Task: estimate the DFT (r2SCAN) result for a (01-11)-oriented surface of calcium magnesium nitride (CaMg2N2) (P-3m1) (remark: on (01−11), next to Ca and N).
Answer: energy of dissociatively adsorbed H2 with adjacent fragments, using the r²SCAN functional -0.39 eV

Task: estimate the DFT (r2SCAN) result for the (110) surface of NiP (Cmcm) (remark: on (110), next to P).
Answer: energy of dissociatively adsorbed H2 with adjacent fragments, using the r²SCAN functional -0.66 eV